crystal & case & theory & remark & stable charge state at the VBM of amorphous HfO2 [e] & q(E_F = E_CBM), a-HfO2 [e] \\
\hline
an O vacancy with added H and F near the interface of amorphous HfO2 on amorphous SiO2 & 0.3 Å into the amorphous HfO2 from interface 1 & TASK & one site in one model; shallow levels aren't counted & 2 & -2 \\